Calculated properties

formula & space group & system & method & remark & In-site bond distance averaged over the first neighbor shell [angstrom] \\
\hline
InBNP & Cm & - & DFT (PBEsol) & - & 2.246 \\
Sc₂In₂SeS₃Te₂ & - & two-dimensional structure & DFT (PBEsol) & doubtful: the result may have an error that comes from the set-up or the analysis & 2.786 \\